Simulation summary

Crystal & System & Functional & Remark & Result \\
\hline
Si(100)-(2×1), with one H on each dimer atom & C atom (in C4F5; bonded to 2 F and C; 2.6 Å above the adsorbate-free surface's top heavy atom) of reacted hexafluorobutadiene (split into C4F5 (on Si) and F (on Si)), coverage 0.85 per nm² & PBEsol ΔSCF on r²SCAN+rVV10 geometries & its lab check passed, but had no case like this; other products may be lower; less sure, as electrons probably drifted into a level that the hole pulls down & core-level C 1s binding energy (from the vacuum level of the adsorbate-free surface, calibrated to one measured line) 293.58 eV \\
bare CoSi2(111), ending in a Si-Co-Si trilayer & C atom (bonded to 3 H and C; C-C 1.54 Å) of intact adsorbed AlEt3, coverage 0.91 per nm² & RPBE ΔSCF on r²SCAN+rVV10 geometries & its lab check passed, but had no case like this; at best metastable, as a reacted form is lower & core-level C 1s binding energy (from the Fermi level, calibrated to one measured line) 284.22 eV \\